Compound	Space group	Case	Functional	Remark	Result
α-cristobalite SiO$_2$(101) with 4.9 Si-CH$_3$ per nm²	-	etch step (*O)3Si(CH3) + HF(g) + HF(g) → (*O)2SiF(CH3) + *OH + HF(g) (HF breaking the Si-O back bond, with a second HF as the proton's relay), simulation box with 1.63 nm² in-plane area	r²SCAN+rVV10	the saddle covers only a later part of the step	transition-state shift in the cell's outward dipole moment, referenced to the surface before the step -0.16 e Å
amorphous multicomponent oxide with In, Ga and Zn cations in a mole ratio of 1:1:4	-	O atom (bonded to 2 Ga and 1 Zn; 2.83 Å from the defect) at an O vacancy holding two H (charge +2; as one H on metal and a hydroxyl; the missing O was bonded to 1 In, 1 Ga and 2 Zn; nearest metals Ga at 1.9 Å, Zn at 2.0 Å, In at 2.6 Å, Ga at 3.3 Å and Zn at 3.5 Å)	r²SCAN	such values missed their lab check; a learned potential made the glass; the structure isn't a minimum in HSE06; the sign means little, as η is near 1	electric quadrupole coupling constant C_Q of the O-17 nucleus -4.00 MHz; electric field gradient asymmetry parameter 0.99
CuAu-I ordered InGaAs2	P-4m2	Be on Ga's site, an ordered alloy, in its lowest form at each charge	r²SCAN	not checked against measurements	trace of the relaxation volume tensor for q = -1, E$_F$ at the VBM -14.1 Å3; V$_{rel}$ (q = -1, E$_F$ = CBM) -29.5 Å3; strain derivative of the defect formation energy, dE_f/dε, for biaxial tension in the (001) plane, q = -1, E$_F$ at the VBM 92 meV/%; change in formation energy per unit tensile strain under uniaxial stress along [100] of the tetragonal cell, charge state -1, Fermi level at the valence band maximum 45 meV/%
HfO$_2$(001) (monoclinic, hydroxylated, bridging OH at 7.6 nm⁻²)	-	C atom (in C7H12HfNO; bonded to 3 H and N; one of 2 alike) of the adsorbed product of the step O-Hf(C5H5)(NMe2)2* + H2O → O-Hf(C5H5)(NMe2)(OH)* + HNMe2 (earlier: HfCp(NMe2)3 binds at O-H and loses NMe2 as HNMe2), 0.95 nm⁻² coverage	r²SCAN on r²SCAN+rVV10 geometries	the product may have lower forms	ground-state partial charge on C from Bader analysis 0.31 e; final-state partial charge on C from Bader analysis, including the charge of the core hole -0.77 e; number of electrons gained by the adsorbate on core-hole formation from Bader analysis, which overestimates the charge transfer 0.15; range of initial-state C 1s core-level shifts among like atoms (max − min) 0.13 eV